Q: What does DFT (r2SCAN) give for CaCTeO5 (space group Pbca, no. 61)?
A: The mean onsite force constant of the calcium atoms is 111 N/m, the mean onsite force constant of the carbon atoms is 880 N/m, the mean onsite force constant of the tellurium atoms is 437 N/m and the mean onsite force constant of the oxygen atoms is 320 N/m.